First-principles data

14H-CdI2 (space group P3m1), sheet, 1 layer | PET-OMat-S+D3(BJ) (machine-learned potential) | cleaving energy 0.21 J/m2
BiSbSe3 (space group #160), 2D sheet, 2 layers thick | PBE+D3(BJ) | cleaving energy 0.42 J/m2
BiSbSe2Te (space group #166), 2D sheet, 3 layers thick | PBE+D3(BJ) | cleaving energy 0.43 J/m2
MnSnH3 (space group Cmcm), sheet, 2 layers | PBE+D3(BJ) (remark: doubtful) | cleaving energy 0.57 J/m2